B2 ScAg(1 1 0) surface (Pm3̄m, #221), 12.0-Å-thick slab by MACE-MPA-0 (machine-learned potential) => specific surface energy 1.06 J/m^2
rhombohedral Lu₄IrCuZn₂ (R3̄m, #166) by r2SCAN+D3(BJ) (remark: doubtful) => density of states N(E) averaged over approximately EF ± 0.2 eV 0.382 states/eV per atom
B20 MnSi (P213), (001) surface, 9.0 Å film by DFT (PBEsol) => net magnetization 0.77 μB/atom
Al2Cu (C2/m), (100) surface, 6.7 Å film by DFT-LDA => density of states N(E) averaged over approximately EF ± 0.2 eV 0.514 states/eV per atom
rock-salt ScN(0 0 1) surface, 6.7-Å-thick slab by DFT (PBEsol) => specific surface energy 1.36 J/m^2
hexagonal VSe(112̄0) surface (P6₃/mmc, #194), 3.6-Å-thick slab by DFT (PBEsol) (remark: not the ground state) => average nearest-neighbor distance 2.487 Å, distance between the top and bottom atomic planes of the slab 2.520 Å, closest atom–atom distance 2.487 Å
Al(0 0 1) surface, 16.1-Å-thick slab by DFT (PBEsol) => workfunction 4.21 eV [observed: work function 4.41 eV (fcc, (001) face)]
AuCuIn (Cmcm), (001) surface, 6.8 Å film by DFT (PBE) => density of states N(E) averaged over approximately EF ± 0.2 eV 0.461 states/eV per atom